Q: What does optB88-vdW give for Cs1 S3 Si1 [P-1, triclinic] (+1.5% strain applied along the [100] axis)?
A: The energy relative to the unstrained cell is 1.402 meV/atom and the uniaxial stress, positive in tension is 1.079 GPa.

Q: What does r2SCAN+rVV10 give for the scandium aluminum nitride Sc6AlN7 [Immm, orthorhombic] (+1.6% (001) biaxial strain)?
A: The energy relative to the unstrained cell is 8.706 meV/atom and the mean in-plane stress, positive in tension is 7.798 GPa.

Task: estimate the PET-OMat-S (machine-learned potential) result for Au3 K1 Na2 P1 Sb1 [R3m, rhombohedral] (+0.8% (0001) biaxial strain).
Answer: energy relative to the unstrained cell 0.374 meV/atom and mean in-plane stress, positive in tension 0.297 GPa

Task: estimate the LDA result for ordered Sn0.25Si0.25Ge0.5 [Pmm2, orthorhombic] (-2.4% strain applied along the [100] axis).
Answer: energy relative to the unstrained cell 4.643 meV/atom and uniaxial stress, positive in tension -2.677 GPa

Q: What does PBEsol give for chalcopyrite MgSiAs2 [I-42d] (+1.8% shear strain between [001] and [100])?
A: The energy relative to the unstrained cell is 0.969 meV/atom and the shear stress is 0.741 GPa.

Task: estimate the MACE-MPA-0 (machine-learned potential) result for CaAg3Ga2 intermetallic [Cmmm, orthorhombic] (-1% (001) biaxial strain).
Answer: energy relative to the unstrained cell 1.340 meV/atom and mean in-plane stress, positive in tension -1.081 GPa

Q: What does r2SCAN+D3(BJ) give for the calcium magnesium oxide Ca3MgO4 [Cmmm, orthorhombic] (-1.6% strain applied along the [001] axis)?
A: The energy relative to the unstrained cell is 2.094 meV/atom and the uniaxial stress, positive in tension is -3.365 GPa.

Task: estimate the SevenNet-l3i5 (machine-learned potential) result for Pb5 S4 Se2 Sn1 [P-3m1, trigonal] ((11-20) in-plane biaxial strain of +2.4%, no out-of-plane cell relaxation).
Answer: energy relative to the unstrained cell 10.82 meV/atom and mean in-plane stress, positive in tension 2.467 GPa

Task: estimate the rev-vdW-DF2 result for trigonal Se [P3121] (+1.6% biaxial strain in the (11-20) plane).
Answer: energy relative to the unstrained cell 2.503 meV/atom and mean in-plane stress, positive in tension 1.011 GPa

Task: estimate the PBEsol result for the yttrium lutetium aluminum oxide Y2LuAlO6 [R-3, rhombohedral] (+2% (10-10) biaxial strain).
Answer: energy relative to the unstrained cell 8.055 meV/atom and mean in-plane stress, positive in tension 5.282 GPa

Task: estimate the PET-MAD-S 1.6 (machine-learned potential) result for monoclinic WO3 [P21/c] (+1% uniaxial strain along [010]).
Answer: energy relative to the unstrained cell 0.161 meV/atom and uniaxial stress, positive in tension 0.519 GPa

Q: What does r²SCAN give for K2TlTaSe4 [I-42m] (-2.4% biaxial strain in the (001) plane)?
A: The energy relative to the unstrained cell is 5.215 meV/atom and the mean in-plane stress, positive in tension is -1.139 GPa.

Task: estimate the r²SCAN result for the cesium lithium aluminum chloride Cs2LiAlCl6 [Fm-3m, cubic] (+0.75% (111) biaxial strain).
Answer: energy relative to the unstrained cell 0.507 meV/atom and mean in-plane stress, positive in tension 0.414 GPa

Q: What does SevenNet-l3i5 (machine-learned potential) give for PtNi intermetallic [R-3m, rhombohedral] (+0.5% (11-20) biaxial strain)?
A: The energy relative to the unstrained cell is 0.720 meV/atom and the mean in-plane stress, positive in tension is 1.708 GPa.

Task: estimate the PET-MAD-S 1.6 (machine-learned potential) result for As1 Ga1 In2 P1 Sb1 [Cm, monoclinic] (under +3.38% shear between [100] and [010]).
Answer: energy relative to the unstrained cell 2.096 meV/atom and shear stress 0.739 GPa

Q: What does PBEsol give for Al4 As4 Ga1 In1 P2 [Cm, monoclinic] ((100) in-plane biaxial strain of +3%, no out-of-plane cell relaxation)?
A: The energy relative to the unstrained cell is 21.48 meV/atom and the mean in-plane stress, positive in tension is 4.721 GPa.

Task: estimate the r²SCAN result for Cu2ZnGeTe4 [I-42m] (-1.5% uniaxial strain along [110]).
Answer: energy relative to the unstrained cell 1.361 meV/atom and uniaxial stress, positive in tension -1.060 GPa

Q: What does r2SCAN-L give for the rubidium copper hafnium sulfide Rb2Cu2HfS4 [C222, orthorhombic] (+3% strain applied along the [001] axis)?
A: The energy relative to the unstrained cell is 4.056 meV/atom and the uniaxial stress, positive in tension is 1.946 GPa.

Q: What does AM05 give for Th3P4-type zirconium(IV) nitride (+1% (110) biaxial strain)?
A: The energy relative to the unstrained cell is 2.960 meV/atom and the mean in-plane stress, positive in tension is 4.496 GPa.

Q: What does AM05 give for alpha-germanium telluride [R3m, rhombohedral] (under +1.8% shear between [11-20] and [1-100])?
A: The energy relative to the unstrained cell is 1.112 meV/atom and the shear stress is 0.753 GPa.

Q: What does HSE06 give for Ga3Al3P2Sb4 [P3m1] (-0.75% uniaxial strain along [11-20]) (remark: doubtful: the k-mesh, or the interpolation on it, may be too coarse)?
A: The energy relative to the unstrained cell is 0.588 meV/atom and the uniaxial stress, positive in tension is -0.900 GPa.

Q: What does MS0 give for S1 Sc2 Se2 [Immm, orthorhombic] (-1.5% (001) biaxial strain)?
A: The energy relative to the unstrained cell is 6.120 meV/atom and the mean in-plane stress, positive in tension is -2.488 GPa.

Q: What does r²SCAN give for FeSi-type RuGe (+2% strain applied along the [111] axis)?
A: The energy relative to the unstrained cell is 5.069 meV/atom and the uniaxial stress, positive in tension is 5.753 GPa.

Q: What does SG4 give for YP5 [P21/m] (+1.6% uniaxial strain along [010])?
A: The energy relative to the unstrained cell is 2.287 meV/atom and the uniaxial stress, positive in tension is 2.419 GPa.

Q: What does PET-OMAD-S (machine-learned potential) give for rhombohedral aluminum carbide [R-3m, rhombohedral] (+1% (10-10) biaxial strain)?
A: The energy relative to the unstrained cell is 2.350 meV/atom and the mean in-plane stress, positive in tension is 3.229 GPa.

Q: What does PET-MAD-S 1.6 (machine-learned potential) give for Pb2CdSn2S5 [R-3m] (-0.75% biaxial strain in the (0001) plane)?
A: The energy relative to the unstrained cell is 0.692 meV/atom and the mean in-plane stress, positive in tension is -0.602 GPa.

Task: estimate the PBEsol result for the mercury zinc cadmium selenide HgZnCdSe3 [Cc, monoclinic] (+2% [010] uniaxial strain, lateral dimensions fixed).
Answer: energy relative to the unstrained cell 2.759 meV/atom and uniaxial stress, positive in tension 1.661 GPa

Task: estimate the PBEsol result for magnesium orthogermanate [Fd-3m, cubic] (+2.4% strain applied along the [001] axis).
Answer: energy relative to the unstrained cell 3.543 meV/atom and uniaxial stress, positive in tension 4.996 GPa

Q: What does rigid-ion Morse (force field) give for rock-salt zinc oxide (-0.5% strain applied along the [111] axis)?
A: The energy relative to the unstrained cell is 0.215 meV/atom and the uniaxial stress, positive in tension is -1.520 GPa.

Task: estimate the GFN1-xTB (tight binding) result for ordered Ge0.25Si0.75 [P2/m, monoclinic] (-1% (010) biaxial strain).
Answer: energy relative to the unstrained cell 2.292 meV/atom and mean in-plane stress, positive in tension -1.636 GPa

Task: estimate the LDA result for As2 Sn2 Te5 [P-3m1, trigonal] (-2% (0001) biaxial strain).
Answer: energy relative to the unstrained cell 6.244 meV/atom and mean in-plane stress, positive in tension -1.778 GPa

Task: estimate the MACE-MPA-0 (machine-learned potential) result for ZrTiPd [P4/nmm] (+0.8% biaxial strain in the (001) plane).
Answer: energy relative to the unstrained cell 0.588 meV/atom and mean in-plane stress, positive in tension 0.636 GPa